{"compound": "CoRh6Pt2", "space_group": "C2/m", "method": "DFT (r2SCAN)", "D(E_F) [per eV per atom]": 1.24}